First-principles data

decomposition of N2O* to N2* + O* on the (110) surface of molybdenum precovered with ethylbenzene at 1.7 molecules per square nanometer, 1.75 nm² cell, PhEt: ethylbenzene | harmonic transition-state theory on optB88-vdW//rev-vdW-DF2 (remark: the same calculation in rev-vdW-DF2 missed its lab check on clean surfaces' barriers; the layer rearranges into a higher form than its reference, and a lower one may exist; the search may have missed a lower arrangement of the layer; no saddle was found on the path) | log10 k_b (s⁻¹ per site, unit coverages) at 300 °C -16.7 | decadic logarithm of the reactive sticking coefficient at 300 °C in the absence of blocking by the layer 0.0
reaction N2H4* → 2 NH2* on Ru(0001) precovered with 3.1 Me-amd per nm², 1.59 nm² cell, Me-amd: N,N'-dimethylacetamidinate | harmonic transition-state theory on RPBE//rev-vdW-DF2 | log10 k_b (s⁻¹ per site, unit coverages) at 300 °C -11.3